Computed values

We ran MACE-MPA-0 (machine-learned potential) on a (0001)-oriented surface of hexagonal YH3O3 (space group P63/m) (8.7 Å film) and found that its surface energy σ is 0.65 J/m2.
We ran PBEsol on a (100)-oriented surface of In3SbTe2 (indium antimony telluride) (space group Immm) (6.5 Å film) and found that its surface energy σ is 0.50 J/m2.
We ran HSE06 on a (100)-oriented surface of Zr2AuC (space group Cmcm) (6.5 Å film) (remark: doubtful: it includes the strain energy of another functional's geometry) and found that its surface energy σ is 2.23 J/m2.
When a (010)-oriented surface of K2BeO2 (space group P21/c) (11.5 Å film) is calculated with rev-vdW-DF2 (remark: doubtful: it includes the strain energy of another functional's geometry), the surface energy σ is 0.56 J/m2.